MoRu4Al3 (space group P4/mmm) by AM05 => formation energy -0.53 eV per atom
Mn4NbV3 (space group Pmmm, orthorhombic) by r2SCAN (remark: doubtful: it includes the strain energy of another functional's geometry) => formation energy -0.07 eV per atom
HfZrSn2O8 (space group Pm) by r2SCAN => formation energy -2.78 eV per atom
ZnMn2Hf2 (space group Immm, orthorhombic) by r2SCAN (remark: doubtful: a missing or small moment may come from starting with too little spin, or none) => formation energy 0.10 eV per atom
Zn3BeSe2Te2 (space group Pmm2, orthorhombic) by PBEsol => formation energy -0.50 eV per atom
NiCrF6 (space group R-3, rhombohedral) by GAM => formation energy -2.18 eV per atom
GaAu2NiSc4 (space group R-3m, rhombohedral) by AM05 (remark: doubtful: it includes the strain energy of another functional's geometry) => formation energy -0.66 eV per atom
Cd3Hg2Se3Te2 (space group R3m, rhombohedral) by WC (remark: doubtful: it includes the strain energy of another functional's geometry) => formation energy -0.30 eV per atom
Pb2SeTe (space group Fd-3m) by r2SCAN+SOC (remark: doubtful: it includes the strain energy of another functional's geometry) => formation energy -0.53 eV per atom
V7Ge (space group I4/mmm, tetragonal) by SOGGA11 (remark: doubtful: it includes the strain energy of another functional's geometry) => formation energy -0.07 eV per atom
Bi4MgO8 (space group P-1, triclinic) by PBEsol => formation energy -1.38 eV per atom
HgCoTi4 (space group P4/mmm, tetragonal) by MACE-MPA-0 (machine-learned potential) => formation energy -0.18 eV per atom